Calculated properties

(101) face of alpha-cristobalite SiO2 carrying 4.9 hydroxyls per square nanometre as single silanols, C atom (in a molecule with no bond to the surface; bonded to H, 2 C and Ru; one of 10 alike) of intact adsorbed RuCp2, adsorbate coverage of 0.61 per nm² / PBEsol ΔSCF on r²SCAN+rVV10 geometries (remark: its lab check passed, but had no case like this) / EB(C 1s) (adsorbate-free surface E_vac = 0, calibrated to one experimental line): 290.32 eV